Compound	Symmetry	System	Functional	Fermi-level DOS per atom [states/(eV atom)]
TiSi2	Fddd	randomly placed Mo atoms on Ti sites, 2.9 per 100 lattice sites, or 9% of the Ti sites	LDA on PBEsol geometries	0.31
zirconium disilicide (ZrSi₂)	Cmcm	freestanding 0.59-nm-diameter nanowire oriented along the [001] direction, 6 atoms per repeat, as Zr2Si4	RPBE on rescaled r2SCAN geometries	0.573
scandium trialuminide (Al₃Sc)	Pm-3m	randomly distributed substitutional Zr on Sc sites, 5.8 per 100 lattice sites, or 23% of the Sc sites	r2SCAN on PBEsol geometries	0.28
copper (Cu)	Fm-3m	randomly distributed substitutional Mg on Cu sites, 12.0 per 100 lattice sites	LDA on PBEsol geometries	0.29
cobalt disilicide (CoSi₂)	Fm-3m	randomly distributed substitutional Co on Si sites, 5.8 per 100 lattice sites, or 9% of the Si sites, begun with parallel moments	PBEsol	0.47
elemental rhodium (Rh)	Fm-3m	randomly distributed substitutional Cu on Rh sites, 5.8 per 100 lattice sites	LDA on PBEsol geometries	1.3
TaC	Fm-3m	free-standing 0.44 nm diameter [100] nanowire, 6 atoms per repeat, as Ta3C3	PBEsol + non-self-consistent spin-orbit coupling on rescaled r2SCAN geometries	0.465
Pd2Al3	P-3m1	free-standing 1.03 nm diameter [10-10] nanowire, 38 atoms per repeat, as Al22Pd16	PBEsol + non-self-consistent spin-orbit coupling on rescaled r2SCAN geometries	0.329